Cd3Se2Te (I-4m2, No. 119) | r2SCAN0 | calculated maximum gap around the Fermi energy: 2.345 eV | calculated gap between the highest occupied and lowest unoccupied levels: 2.345 eV
Na2HSI (P2_1/m, No. 11), P atom occupying a S lattice site (PS), 1/8 substitution | RS-DDH | calculated gap between the highest occupied and lowest unoccupied levels: 2.799 eV | total spin moment m_s of the cell: 1 μ_B
intermetallic Nb3Ru4Cu(100) surface (I4/mmm, No. 139), 6.6 Å thick layer | HISS | vacuum work function: 4.75 eV
TaMoSi2C4 (P3m1, No. 156), Nb atom occupying a Ta lattice site (NbTa), 1/4 substitution | HSE06 | DOS near E_F (about ±0.4 eV): 0.260 states/eV per atom